| Formula | Space group | Theory | Remark | Result |
|---|---|---|---|---|
| In2Ga2Se3Te | P3m1 | r2SCAN+rVV10 | - | m_e* 0.09 m₀ |
| enargite-type Cu3PS4 | - | PBEsol | doubtful | ε(0) 11 |